First-principles data

* the reaction PF* → F* + P* on Rh(111): rev-vdW-DF2 F-P bond length in the transition state (breaking bond) 2.08 Å, imaginary frequency of the transition state (magnitude, rigid slab) 202 cm⁻¹, Bader charge on the adsorbate in the transition state (net) -0.18 e, zero-point energy contribution to the forward activation barrier -0.04 eV
* surface dissociation step PF₂* + * → PF* + F* on Co/Si-terminated CoSi(100): rev-vdW-DF2 F-P bond length in the transition state (breaking bond) 1.79 Å, imaginary frequency of the transition state (magnitude, rigid slab) 105 cm⁻¹, Bader charge on the adsorbate in the transition state (net) -0.34 e, zero-point energy contribution to the forward activation barrier -0.05 eV